Calculations on an anatase cell of 16 TiO2 units in which gadolinium replaces 1 of the titanium atoms and fluorine replaces 1 of the oxygen atoms (lowest-energy config. found, stress = 0, SG Pm, ideal anatase axes a ≤ b) with PBEsol on r2SCAN+rVV10 geometries (remark: not checked against measurements; functionals give different space groups) yield an average Born effective charge of O along the a axis of -3.05 e, an average Born effective charge of O along the b axis of -3.21 e, a mean O Born charge Z* parallel to the c axis of -2.81 e, an average Born effective charge of F along the a axis of -3.53 e, an average Born effective charge of F along the b axis of -0.88 e and a mean F Born charge Z* parallel to the c axis of -0.91 e.
With PBEsol on r2SCAN+rVV10 geometries, we obtain for rutile TiO2 with 1 Sc for Ti and 1 Cl for O in 16 formula units (lowest arrangement found, stress-free, space group Cm, the ideal rutile cell's axes a ≤ b) (remark: not checked against measurements; the rutile cell can't hold a distortion that may lower it) an average Born effective charge of O along the a axis of -2.86 e, an average Born effective charge of O along the b axis of -2.86 e, a mean O Born charge Z* parallel to the c axis of -3.58 e, an average Born effective charge of Cl along the a axis of -1.29 e, an average Born effective charge of Cl along the b axis of -1.29 e and a mean Cl Born charge Z* parallel to the c axis of -1.56 e.
Calculations on (B, F) co-doped rutile TiO2 with 1 B replacing Ti and 1 F replacing O in 16 formula units (space group P1, lowest-energy configuration sampled, fully relaxed at zero pressure, a ≤ b in the parent rutile frame) with PBEsol on r2SCAN+rVV10 geometries (remark: not checked against measurements; the rutile cell can't hold a distortion that may lower it) yield an average Born effective charge of O along the a axis of -2.90 e, an average Born effective charge of O along the b axis of -2.89 e, a mean O Born charge Z* parallel to the c axis of -3.56 e, an average Born effective charge of F along the a axis of -1.81 e, an average Born effective charge of F along the b axis of -1.96 e and a mean F Born charge Z* parallel to the c axis of -1.46 e.
Calculations on a (001)-oriented anatase TiO2/ZrO2 superlattice (cation planes alternating 5 then 1, zero-stress cell, C2, axes taken from the ideal anatase cell, a ≤ b) with PBEsol on r2SCAN+rVV10 geometries (remark: not checked against measurements) yield an average Born effective charge of O along the a axis of -3.17 e, an average Born effective charge of O along the b axis of -3.17 e and a mean O Born charge Z* parallel to the c axis of -2.77 e.
With PBEsol on r2SCAN+rVV10 geometries, we obtain for a MgO/ZnO superlattice (rock salt, (111) orientation) (layers 2 and 1 cation planes thick, unstressed P-3m1 cell, pseudo-cubic axes ordered a ≤ b ≤ c) (remark: not checked against measurements) an average Born effective charge of O along the a axis of -2.09 e, an average Born effective charge of O along the b axis of -2.09 e and a mean O Born charge Z* parallel to the c axis of -2.09 e.